Simulation summary

According to rev-vdW-DF2, SiH2 adsorbed on Ir(111), with a quarter layer of O in fcc hollows (2×2) (coverage 0.98 per nm², intact) (remark: at best metastable, as a reacted form is lower in r2SCAN+rVV10; a bond of the surface opens) has a min. d(Si–Ir), adsorbate Si to surface Ir of 2.36 Å.
At the rev-vdW-DF2 level, cyclo[CH(Si)CHCHCHCH] on Si-terminated IrSi(011) (axes b < a < c) shows a minimum bond length from adsorbed-species silicon to surface iridium of 2.33 Å, a shortest Si-Si bond length at the adsorbate/surface interface of 2.75 Å, a minimum bond length from adsorbed-species carbon to surface silicon of 1.96 Å, an intramolecular Si–C bond length of the adsorbed species of 1.96 Å and a d_max(C-C) within the adsorbate of 1.56 Å.